First-principles data

formula  system  theory  remark  result
Sb_W defect in a free-standing 2H-WSe2 monolayer  -  HSE06  the spin is unsure; such sites, shapes and spins missed their lab check  total spin magnetisation (q = +1) 2 μ_B
pristine monoclinic HfO2(-111)  etch step *Hf + *OH + HBr(g) → *Hf-Br + H2O(g) (HBr turning OH into H2O; once the site has reacted with 1 HBr), surface area of 1.31 nm² per cell  r²SCAN+rVV10  -  ΔE_ZPE for the barrier measured from the adsorbed state -0.02 eV; zero-point energy correction to the transition-state energy, relative to the separated reactants 0.03 eV; ΔZPE_ads (before reaction) 0.05 eV